Calculated properties

Compound  Space group  Case  Theory  Remark  Principal ¹⁹F hyperfine value (smallest in size) [MHz]  Principal ¹⁹F hyperfine value (middle in size) [MHz]  Principal ¹⁹F hyperfine value (largest in size) [MHz]  Core-polarization part of the isotropic ¹⁹F hyperfine coupling [MHz]
4H-SiC  P6₃mc, No. 186  P–F complex (P_Si–Fᵢ), 4H polytype, charge +1, spin 1/2, on the quasi-cubic site of Si, about C1 symmetry, nucleus: F with 1 Si at 1.64 Å, part of the defect, 2.02 Å from the atom with the most spin  HSE06  this charge is never the stable one; in a test radical the isotropic part was over 25% off the all-electron value  553  554  1008  -94.0